[r²SCAN shifted to the HSE06 gap] TlIn2NpO8 in Cmmm: refractive index along the a axis at 589 nm = 2.41, refractive index at 589 nm for light polarized along b = 2.20, refractive index at 589 nm for light polarized along c = 2.35